1. calcium hafnate (R-3c), p-type conduction: HSE06 + spin-orbit coupling Seebeck coefficient at 600 K (doping 1e+18 per cm³) 703 μV/K, Seebeck coefficient at 600 K (doping 1e+19 per cm³) 506 μV/K, Seebeck coefficient at 600 K (doping 1e+20 per cm³) 325 μV/K, Seebeck coefficient at 600 K (doping 1e+21 per cm³) 204 μV/K
2. lanthanum lutetium oxide (R-3c), conduction-band electrons: r2SCAN + spin-orbit coupling (remark: The electrons are so heavy that they may hop rather than move in bands, which the calculation assumes) Seebeck coefficient at 600 K (doping 1e+18 per cm³) -862 μV/K, Seebeck coefficient at 600 K (doping 1e+19 per cm³) -664 μV/K, Seebeck coefficient at 600 K (doping 1e+20 per cm³) -466 μV/K, Seebeck coefficient at 600 K (doping 1e+21 per cm³) -267 μV/K
3. CaBi2O4 (C2/c), electrons: r2SCAN + spin-orbit coupling Seebeck coefficient at 600 K (doping 1e+18 per cm³) -660 μV/K, Seebeck coefficient at 600 K (doping 1e+19 per cm³) -462 μV/K, Seebeck coefficient at 600 K (doping 1e+20 per cm³) -268 μV/K, Seebeck coefficient at 600 K (doping 1e+21 per cm³) -84 μV/K
4. AsSe2 (C2/m), p-type conduction: r2SCAN + spin-orbit coupling (remark: The undoped crystal's own electrons and holes change the coefficient by 10 μV/K or more up to 10¹⁹ per cm³ at 900 K, and the second set's often at heavier doping and lower temperature too. Those values hang on the gap, and on giving electrons and holes the same relaxation time. r2SCAN usually makes a gap too narrow. HSE06 gives these bands a gap of 1.06 eV) Seebeck coefficient at 600 K (doping 1e+18 per cm³) 554 μV/K, Seebeck coefficient at 600 K (doping 1e+19 per cm³) 363 μV/K, Seebeck coefficient at 600 K (doping 1e+20 per cm³) 174 μV/K, Seebeck coefficient at 600 K (doping 1e+21 per cm³) 71 μV/K
5. ErP (Fm-3m), electrons: HSE06 Seebeck coefficient at 600 K (doping 1e+18 per cm³) -11 μV/K, Seebeck coefficient at 600 K (doping 1e+19 per cm³) -11 μV/K, Seebeck coefficient at 600 K (doping 1e+20 per cm³) -14 μV/K, Seebeck coefficient at 600 K (doping 1e+21 per cm³) -30 μV/K
6. ordered Mg0.5Cd0.5S (Cm), p-type conduction: HSE06 + spin-orbit coupling Seebeck coefficient at 600 K (doping 1e+18 per cm³) 696 μV/K, Seebeck coefficient at 600 K (doping 1e+19 per cm³) 498 μV/K, Seebeck coefficient at 600 K (doping 1e+20 per cm³) 308 μV/K, Seebeck coefficient at 600 K (doping 1e+21 per cm³) 147 μV/K
7. magnesium metaborate (C2/c), p-type conduction: HSE06 + spin-orbit coupling Seebeck coefficient at 600 K (doping 1e+18 per cm³) 835 μV/K, Seebeck coefficient at 600 K (doping 1e+19 per cm³) 636 μV/K, Seebeck coefficient at 600 K (doping 1e+20 per cm³) 438 μV/K, Seebeck coefficient at 600 K (doping 1e+21 per cm³) 239 μV/K
8. LiGa (Fd-3m), p-type conduction: HSE06 + spin-orbit coupling Seebeck coefficient at 600 K (doping 1e+18 per cm³) 2 μV/K, Seebeck coefficient at 600 K (doping 1e+19 per cm³) 3 μV/K, Seebeck coefficient at 600 K (doping 1e+20 per cm³) 13 μV/K, Seebeck coefficient at 600 K (doping 1e+21 per cm³) 24 μV/K